Calculated properties

monoclinic HfO2 (space group P21/c), C on O's site next to a vacancy of O, on the O site with 3 Hf neighbours at a mean 2.08 Å and the O site with 3 Hf neighbours at a mean 2.08 Å, net spin 1 μB at charge +3 and 0 μB at charge +2, in a metastable form at charge +2 / hybrid DFT (HSE06) (remark: it has rearranged away from the named sites; one charge is never the lowest (negative U); such barriers missed their lab check, and real ones can be far lower) / classical barrier for electron capture at charge state +3 (configuration-coordinate diagram): 1.23 eV / E_b (Marcus), electron capture, q = +3: 0.58 eV